An O atom (bonded to 2 Ga and 2 Zn at 1.88 to 2.03 Å) in amorphous In-Ga-Zn oxide (In:Ga:Zn = 1:3:2) (defect-free, quenched sample 6) was studied in r2SCAN (remark: such values missed their lab check; a learned potential made the glass; the sign means little, as η is near 1), where its ¹⁷O C_Q equals 1.88 MHz and its quadrupolar asymmetry parameter η_Q equals 0.93. Within r2SCAN, an O atom (bonded to 1 In, 2 Ga and 1 Zn at 1.95 to 2.28 Å) in amorphous oxide with a metal composition of In:Ga:Zn = 2:3:1 (pristine structure from quench run 4) (remark: such values missed their lab check; a learned potential made the glass) is found to have a ¹⁷O C_Q of -1.83 MHz and a quadrupolar asymmetry parameter η_Q of 0.49. Within r2SCAN, Co substituting for Al at the coincidence interface of NiAl(110) with Si-terminated 3C-SiC(111) (substituting on the most compressed Al site, one solute atom per 1.16 nm², matched at 10:14 surface cells, rotated by 10.9°, SiC strained by 1.4% and -0.6%) (remark: not checked against measurements; an idealized interface, with no sites tried inside the SiC) is found to have a ΔE_seg from a substitutional site in bulk NiAl (negative = attractive) of -0.04 eV. A Ga atom (neighbours O at 1.87, 1.92, 1.98 and 2.13 Å; H at 1.63 Å; nearest metal Ga at 3.11 Å; 1.63 Å from the defect) at interstitial H (charge -1; as H on metal; nearest metals Ga at 1.6 Å, Ga at 2.0 Å, Ga at 2.9 Å, Ga at 3.0 Å and In at 3.1 Å) in amorphous In-Ga-O with In:Ga = 1:2 was studied in LAK on r2SCAN geometries (remark: such values missed their lab check; a learned potential made the glass; usually not the lowest form at this charge; the sign means little, as η is near 1), where its ⁷¹Ga NMR quadrupolar coupling parameter C_Q equals -14.5 MHz and its quadrupolar asymmetry parameter η_Q equals 0.90. Within PBEsol, the band of the O-H stretch of OH bonded to Si (one mode per cell) at the reacting site before the step Y-O-H* + HfCl4 → Y-O-HfCl3* + HCl (earlier: YCp3 binds at O-H and loses Cp as CpH, then H2O replaces the grafted group's Cp with OH, releasing CpH (twice)) on α-cristobalite SiO2(101) with a single-silanol density of 4.9 nm⁻² (1.6 nm² supercell) (remark: not checked against measurements; one OH had gained or lost an atom beforehand, which the equation doesn't show; rough, from few k-points) is found to have an IR intensity per cell summed over both in-plane directions of 240 km/mol. An ordered monolayer of the phosphonic acid C12H27O3P (R-PO(OH)2 → RPO3H* + ½ H2, R = dodecyl) on bare Ni(111) substrate (3.85 molecules per square nanometre, with 1 in the computational cell) was studied in optB88-vdW on rev-vdW-DF2 geometries (remark: this kind of calculation missed its lab check; such changes were mostly too negative; noisy by about 0.05 eV), where its change in work function after coating (Δφ) equals -1.10 eV. the transition state of the gas-phase ligand exchange HfF4 + SiH(CH3)3 → HfHF3 + SiF(CH3)3 (singlet path) was studied in ωB97X-D3(BJ), where its unsigned imaginary frequency ν_i equals 140 cm⁻¹, its length of the extra hafnium-silicon bond connecting the two reaction partners equals 2.94 Å, its Mayer bond index of the additional Hf–Si bond joining the two reactants equals 0.19 and its sum of Hirshfeld charges on the atoms of the first reactant equals -0.12 e. the reaction Al(CH3CH(CH2)CH3)(Me-amd)* → Al(CH3CH(CH2)CH3)* + Me-amd* on Al-terminated Ni2Al3(10-11) (Me-amd: N,N'-dimethylacetamidinate) was studied in RPBE//rev-vdW-DF2 (remark: DFT didn't follow the whole path), where its E_TS − E_IS, with the adsorbed reactant as initial state equals 0.48 eV.